Simulation summary

Within HSE06+D3(BJ), a neutral Li interstitial in HfPt4S2Se8 (P-3m1) (45-atom cell) is found to have a calculated widest band gap in the vicinity of the Fermi level of 0.496 eV and a calculated energy separation between the highest filled and lowest empty states of 0.000 eV.
Within HSE06, the Sr$_\text{Ba}$ defect in BaLaTi$_2$O$_6$ (P4/mmm) (1-in-4 replacement) is found to have a substitutional energy of -0.09 eV.
clinopyroxene NaInGe$_2$O$_6$ was studied in HSE06, where its calculated widest band gap in the vicinity of the Fermi level equals 4.398 eV and its calculated energy separation between the highest filled and lowest empty states equals 4.398 eV.
Within r2SCAN, Ag2CuTaTe4 (P-42m) is found to have a K$_0$ of 24 GPa.
Mg substituting for Zn (next to 6 Cu and 8 Zn) in Cu4Zn3 (I4/mmm) (1 in 15) was studied in HSE06 (remark: doubtful: it includes the strain energy of another functional's geometry), where its substitutional energy equals 0.00 eV.
TaMo (P4/nmm) was studied in mBEEF, where its DOS near E$_F$ (about ±0.4 eV) equals 0.679 states/eV per atom.
A film, in (110) orientation, of BaPdTe (approximately 11 Å thick, indexed in the ordered unit cell, with Ca on the outermost Ba sites) was studied in HISS, where its E$_{vac}$ − E$_{VBM}$ equals 4.54 eV.
Within r²SCAN+rVV10, the Te$_\text{Br}$ defect in a sheet of ScBr$_3$ (scandium(III) bromide) (1-in-24 replacement) is found to have an E$_{vac}$ − E$_{VBM}$ of 6.66 eV.